Compound  System  Method  Remark  Co-Si bond length (min) [Å]  Distance from Co to its farthest bonded Si neighbor [Å]  Co–C bond length to the adsorbate [Å]
clean Si-Co-Si trilayer-terminated CoSi₂(111)  surface Co atom (bonded to 7 Si, and to C of the adsorbate; 0.4 Å below the adsorbate-free surface's top heavy atom) beside reacted CF3COOH (split into OH (on Co and Si) and C2F3O (on Co and Si)), coverage 0.91 per nm²  r2SCAN+rVV10  other products may be lower  2.20  2.45  1.83